Simulation summary

| crystal | symmetry | case | functional | remark | vibrational isotope shift Δν in the harmonic approximation with both B atoms of the complex changed from ¹¹B to ¹⁰B [1/cm] | harmonic wavenumber shift on replacing ¹²C with ¹³C at a neighboring site 1.67 Å from the defect B atom [1/cm] |
|---|---|---|---|---|---|---|
| 3C-SiC | F-43m, cubic | B(Si)–B(Si) pair, 3C polytype, charge -1, Cs symmetry, local vibrational mode: the 2nd highest of 4, mostly of atoms other than the defect's B and B, in a phonon gap | r2SCAN | its lab check passed, but had no case like this | 1.9 | -17.4 |